Compound	Symmetry	Functional	Formation energy from the elements [eV per atom]
NaSrNbVO6	P21	r2SCAN meta-GGA	-2.87
V6Mo13N20	P-31m	r2SCAN meta-GGA	-0.79
In<sub>5</sub>Cu<sub>3</sub>La<sub>4</sub>	P-6m2	DFT (PBEsol)	-0.39
W<sub>6</sub>VTa<sub>4</sub>Hf<sub>2</sub>	R-3m	r2SCAN meta-GGA	-0.07
Os<sub>2</sub>Na<sub>3</sub>Sb<sub>5</sub>	P1	r2SCAN meta-GGA	-0.01
Hf<sub>2</sub>PNSe	R3m	r²SCAN+rVV10	-1.51
TiPtCu2	Pmm2	r2SCAN meta-GGA	-0.39
Fe<sub>3</sub>Ti<sub>3</sub>N	Fd-3m	r2SCAN meta-GGA	-0.73